First-principles data

[PET-OMAD-S (machine-learned potential)] In₂LiSbTe₂ in I4̄m2, tetragonal, biaxially strained by +1.5% in the (110) plane, cell otherwise fixed: E_strain = 2.628 meV/atom, average in-plane stress (tensile positive) = 0.850 GPa
[DFT (r2SCAN)] Al₂As₃In₃P₂ in R3m, rhombohedral, biaxially strained by +1% in the (0001) plane, cell otherwise fixed (remark: without LO-TO splitting): highest optical phonon frequency at Γ = 428 cm-1
[DFT (PBEsol)] AuCu₂S₄Sb in I4̄2m, tetragonal, -2% uniaxial deformation along [001]: volume per atom = 20.1 Å³ per atom
[DFT-LDA] Al₄As₃Ga₂P₃ in P3m1, trigonal (remark: doubtful: it includes the strain energy of another functional's geometry): enthalpy of formation = -0.47 eV per atom
[hybrid DFT (HSE06)] MoN₂RuTiV in C2, monoclinic: density of states N(E) averaged over approximately E_F ± 0.4 eV = 0.410 states/eV per atom, energy relative to the composition-weighted average of Ti₂MoRuN₂ and V₂MoRuN₂ in their Imm2 forms = -8.289 meV/atom
[DFT (PBEsol)] InN₃Sc₂ in P3̄m1, trigonal, 2 GPa (remark: without LO-TO splitting): highest optical phonon frequency at Γ = 624 cm-1
[DFT (r2SCAN)] Ca₂Ga₄Sr in Immm, orthorhombic, +1.2% (001) biaxial strain: density of states N(E) averaged over approximately E_F ± 0.2 eV = 0.549 states/eV per atom, E_strain = 2.308 meV/atom, average in-plane stress (tensile positive) = 0.989 GPa
[BEEF-vdW] Ru2PtGa4 in I4/mmm: enthalpy of formation = -0.34 eV per atom